Task: estimate the PBEsol on HSE06 geometries result for Au at a substitutional site paired with the Cr interstitial in Si (charge -1, spin 2, about Cs symmetry, nucleus: Si with 3 Si at 2.34 to 2.36 Å, 1 Au at 2.48 Å and 1 Cr at 2.68 Å, 2.68 Å from the atom with the most spin, mean of 2 alike) (remark: not a gapped ground state in this method; sensitive to the k-mesh; the isotropic part lacks core polarization).
Answer: isotropic ²⁹Si hyperfine coupling a 17.4 MHz and axial ²⁹Si hyperfine coupling b (A∥ = a + 2b) 2.43 MHz

Q: What does r2SCAN on HSE06 geometries give for P substituting for C paired with vanadium substituting for Si in 4H-SiC (4H polytype, charge 0, spin 1, on the quasi-cubic site of C and the quasi-cubic site of Si, about C3v symmetry, nucleus: Si with 4 C at 1.84 to 1.90 Å, 3.17 Å from the atom with the most spin, mean of 6 alike) (remark: the isotropic part lacks core polarization)?
A: The isotropic ²⁹Si hyperfine coupling a is -7.83 MHz and the axial ²⁹Si hyperfine coupling b (A∥ = a + 2b) is -0.59 MHz.

Q: What does DD-PBE0 on HSE06 geometries give for P substituting for Ge paired with the O interstitial in zinc blende SiGe in F-43m, #216 (an ordered alloy, charge 0, spin 1/2, about Cs symmetry, nucleus: Si with 4 Ge at 2.40 to 2.41 Å, 5.98 Å from the atom with the most spin, mean of 2 alike) (remark: this charge is never the stable one; probably depends on the cell's size; sensitive to the k-mesh; the isotropic part lacks core polarization)?
A: The isotropic ²⁹Si hyperfine coupling a is -26.5 MHz and the axial ²⁹Si hyperfine coupling b (A∥ = a + 2b) is -1.04 MHz.

Task: estimate the hybrid DFT (HSE06) result for C substituting for Si paired with Zr substituting for Si in α-quartz SiO<sub>2</sub> in P3<sub>2</sub>21, #154 (charge +1, spin 1/2, about C1 symmetry, nucleus: Si with 4 O at 1.60 to 1.68 Å, 1.68 Å from the atom with the most spin) (remark: the isotropic part lacks core polarization).
Answer: isotropic ²⁹Si hyperfine coupling a 38.2 MHz and axial ²⁹Si hyperfine coupling b (A∥ = a + 2b) -0.93 MHz